Calculated properties

| Crystal | Symmetry | Case | Theory | Remark | Specific surface energy [J/m2] |
|---|---|---|---|---|---|
| (1 1 0)-oriented WVNbTa surface | F-43m | t_film = 11.2 Å | DFT (PBEsol) | - | 2.74 |
| (0 1 0)-oriented ordered In₀.₂Ga₀.₈As₀.₈Sb₀.₂ surface | Cm | t_film = 4.1 Å | DFT (r2SCAN) | - | 0.50 |
| (11-20)-oriented SnBa₃N surface | P6₃/mmc | t_film = 15.1 Å | vdW-DF3-opt2 | doubtful: it includes the strain energy of another functional's geometry | 0.54 |
| (10-11)-oriented Mo₂W₂Nb₃ surface | R-3m | t_film = 11.5 Å | HISS | doubtful: it includes the strain energy of another functional's geometry | 3.71 |
| (1 1 0)-oriented CuAg₉ surface | P4/m | t_film = 4.5 Å | DFT (PBEsol) | - | 1.24 |
| (1 1 0)-oriented ordered InP₀.₅As₀.₅ surface | P4/mmm | t_film = 13.9 Å | DFT (PBEsol) | - | 0.46 |
| CaAgSb | Pnma | (010) surface, 6.8 Å film | DFT (LDA) | doubtful: it includes the strain energy of another functional's geometry | 0.96 |
| LiBa2CuP2 | P-6m2 | (11-20) surface, 6.4 Å film | r2SCAN+D3(BJ) | - | 0.94 |
| (1 0 0)-oriented AgCl surface | P4₂/mnm | t_film = 7.1 Å | PET-OMat-S (machine-learned potential) | - | 0.05 |
| (0 1 0)-oriented InAg₃Mg₂ surface | Cmmm | t_film = 6.9 Å | PET-OMat-S (machine-learned potential) | - | 0.56 |
| (1 1 0)-oriented In₂AuPd surface | P4/mmm | t_film = 4.7 Å | HSE12 | doubtful: it includes the strain energy of another functional's geometry | 0.60 |
| CaRuRhAs2 | I-4m2 | (100) surface, 8.2 Å film | DFT (PBEsol) | - | 1.42 |
| (10-10)-oriented Bi₅Au₃Sb surface | P31m | t_film = 5.9 Å | DFT (r2SCAN) | doubtful: it includes the strain energy of another functional's geometry | 0.41 |
| YIrSi3 | I4mm | (100) surface, 6.2 Å film | PET-MAD-S 1.6 (machine-learned potential) | - | 1.39 |
| (1 1 0)-oriented CrInCs₂I₆ surface | Fm-3m | t_film = 16.6 Å | hybrid DFT (HSE06) | not the ground state | 0.11 |
| (11-20)-oriented InCdAsS surface | R3m | t_film = 12.7 Å | DFT (LDA) | doubtful: it includes the strain energy of another functional's geometry | 0.54 |
| (0 1 0)-oriented SnCuZr surface | Pnma | t_film = 4.3 Å | DFT (PBEsol) | - | 1.47 |
| (1 0 0)-oriented Pt₂CoCr surface | I4/mmm | t_film = 3.7 Å | optPBE-vdW | not the ground state | 2.28 |
| TaIr2Cu | I4/mmm | (100) surface, 4.0 Å film | PET-MAD-S 1.6 (machine-learned potential) | - | 2.73 |
| (1 1 0)-oriented AlYSi surface | I4₁md | t_film = 7.2 Å | hybrid DFT (HSE06) | doubtful: it includes the strain energy of another functional's geometry | 1.21 |
| (1 1 0)-oriented CrW₂TiN₂ surface | P4mm | t_film = 6.3 Å | DFT (PBEsol) | - | 2.42 |
| CdZnS2 | Cm | (010) surface, 7.9 Å film | DFT (PBEsol) | - | 0.44 |
| (0 1 0)-oriented Al₂Fe₃ surface | Fdd2 | t_film = 12.3 Å | hybrid DFT (HSE06) | doubtful: it includes the strain energy of another functional's geometry | 1.75 |
| (11-20)-oriented CdNa₄As₂ surface | R-3m | t_film = 12.8 Å | vdW-DF3-opt1 | doubtful: it includes the strain energy of another functional's geometry | 0.43 |